DFT results

According to DFT (PBEsol), Co_Rh (9-fold site) in hexagonal Rh2Al5 intermetallic (space group No. 194) (1 in every 8 substituted) has a substitutional energy of 0.74 eV. According to r²SCAN+rVV10, Cr_Si in high-pressure clinoenstatite (MgSiO3) (space group No. 15) (1 in every 8 substituted) (remark: doubtful: it includes the strain energy of another functional's geometry) has a substitutional energy of 3.40 eV. According to AM05, Sr substituting for Y (site 1 of 3) in Y3Sc2InN6 (space group C2) (1 in 9) (remark: doubtful: it includes the strain energy of another functional's geometry) has a substitutional energy of 3.76 eV. According to MACE-MPA-0 (machine-learned potential), Si_Al (next to 6 Cu) in monoclinic TiCu7Al5 intermetallic (space group No. 5) (1 in every 10 substituted) has a substitutional energy of 0.04 eV. At the DFT (PBEsol) level, Cd_Al in trigonal InAl2 intermetallic (space group No. 164) (1 in every 18 substituted) shows a substitutional energy of 0.03 eV. At the DFT (PBEsol) level, Mg substituting for Hg in RhHg2 (space group P4/mmm) (1 in 16) shows a substitutional energy of -0.68 eV. At the SOGGA level, Ti_Sc in cubic scandium osmium germanide (Sc4Os7Ge6) (space group No. 229) (1 in every 8 substituted) shows a substitutional energy of 0.35 eV. At the HSE06+D3(BJ) level, As_Te (site 2 of 4) in trigonal W3VS4Te4 (space group No. 156) (1 in every 16 substituted) (remark: doubtful: it includes the strain energy of another functional's geometry) shows a substitutional energy of 0.33 eV. At the PET-OMat-S (machine-learned potential) level, Se_Br (next to 1 Ca and 2 Pb) in a sheet of calcium lead bromide (Ca2PbBr6) (1 in every 18 substituted) shows a substitutional energy of 1.93 eV. According to N12, P_Se (7-fold site) in monoclinic rubidium strontium tin selenide (Rb2SrSn2Se4) (space group No. 12) (1 in every 12 substituted) (remark: doubtful: it includes the strain energy of another functional's geometry) has a substitutional energy of 2.12 eV. At the hybrid DFT (HSE06) level, Sn_In (next to 1 N) in monoclinic In3AlN2As2 (space group No. 8) (1 in every 12 substituted) shows a substitutional energy of 0.23 eV. At the DFT (PBEsol) level, Ni substituting for Rh in Nb2RhCo2 (space group P4/mbm) (1 in 6) shows a substitutional energy of 0.73 eV.